LAK on r2SCAN geometries gives a Ga atom (neighbours O at 1.84, 1.85, 1.86 and 1.91 Å; nearest metal In at 2.92 Å; 3.78 Å from the defect) at an O vacancy holding one H (charge 0; as H on metal; the missing O was bonded to 1 In and 2 Ga; nearest metals Ga at 2.0 Å, Ga at 2.3 Å, In at 2.4 Å, In at 2.7 Å and In at 3.5 Å) in amorphous indium gallium oxide with an atomic In:Ga ratio of 1:1 (remark: not checked against measurements; a learned potential made the glass; the isotropic part lacks core polarization; this form is never the stable one in HSE06) an isotropic ⁶⁹Ga hyperfine coupling of 79.8 MHz, a principal ⁶⁹Ga hyperfine value (smallest in size) of 74.9 MHz, a principal ⁶⁹Ga hyperfine value (middle in size) of 75.2 MHz and a principal ⁶⁹Ga hyperfine value (largest in size) of 89.3 MHz. LAK on r2SCAN geometries predicts that a Ga atom (neighbours O at 1.84, 1.85 and 1.87 Å; nearest metal In at 2.89 Å; 1.88 Å from the defect) with the most spin in its sphere at an O vacancy with one H 3.4 Å away (charge 0; as H on metal; the missing O was bonded to 2 In and 2 Ga; the metals nearest to the vacant site are Ga at 1.9 Å, In at 2.0 Å, Zn at 2.2 Å, Ga at 2.9 Å and Zn at 3.7 Å) in amorphous 3:2:1 indium-gallium-zinc oxide (remark: not checked against measurements; a learned potential made the glass; the isotropic part lacks core polarization; this form is never the stable one in HSE06) has an isotropic ⁶⁹Ga hyperfine coupling of 1429 MHz, a principal ⁶⁹Ga hyperfine value (smallest in size) of 1369 MHz, a principal ⁶⁹Ga hyperfine value (middle in size) of 1371 MHz and a principal ⁶⁹Ga hyperfine value (largest in size) of 1547 MHz. HSE06 on r2SCAN geometries predicts that the metal with the most spin at an O vacancy holding one H (charge 0; with one electron trapped on metals) in amorphous 2:1:1 indium-gallium-zinc oxide (remark: not checked against measurements; a learned potential made the glass; this method's Ga and In couplings were 30 to 70% too small in two measured radicals; the isotropic part lacks core polarization; such forms are almost never the stable ones; some sites may ionize in a larger cell; some sites ionize in HSE06; some sites have a separate and much higher structure than the next lower charge's) has an isotropic ⁶⁹Ga hyperfine coupling (mean over 5 sites where that is Ga) of 2113 MHz, an isotropic ⁶⁹Ga hyperfine coupling (lowest of 5 sites where that is Ga) of 1058 MHz, an isotropic ⁶⁹Ga hyperfine coupling (highest of 5 sites where that is Ga) of 2880 MHz and a scatter (1σ) of the isotropic ⁶⁹Ga hyperfine coupling (over 5 sites where that is Ga) of 743 MHz. r2SCAN gives a Ga atom (neighbours O at 1.84, 1.87, 1.89 and 1.89 Å; nearest metal Ga at 3.14 Å; 2.99 Å from the defect) at an O vacancy holding one H (charge 0; as H on metal; the missing O was bonded to 2 Ga and 1 Zn; nearest metals Ga at 1.6 Å, Zn at 1.8 Å, Ga at 3.0 Å, Zn at 3.3 Å and Ga at 3.4 Å) in amorphous gallium zinc oxide with an atomic Ga:Zn ratio of 2:1 (remark: not checked against measurements; a learned potential made the glass; this method's Ga and In couplings were 30 to 70% too small in two measured radicals; the isotropic part lacks core polarization; this form is never the stable one in HSE06) an isotropic ⁶⁹Ga hyperfine coupling of 93.0 MHz, a principal ⁶⁹Ga hyperfine value (smallest in size) of 88.0 MHz, a principal ⁶⁹Ga hyperfine value (middle in size) of 89.0 MHz and a principal ⁶⁹Ga hyperfine value (largest in size) of 101 MHz.